We ran ωB97M-V/SMD//B3LYP-D4 with no outer waters on the aqueous [SbCl2(OH)2]⁻ ion (singlet, see-saw structure) and found that its minimum antimony–chlorine Wiberg bond index is 0.42, its largest WBI among the Sb–Cl bonds is 0.53 and its Wiberg bond order of the Sb–hydroxide bond is 0.68.
When aqueous [SbCl2(OH)3]²⁻ (roughly square pyramidal, singlet) is calculated with ωB97M-V/SMD//B3LYP-D4 with no outer waters, the minimum antimony–chlorine Wiberg bond index is 0.15, the largest WBI among the Sb–Cl bonds is 0.19, the WBI_min(Sb–OH) is 0.62 and the max. WBI(Sb–OH) is 0.65.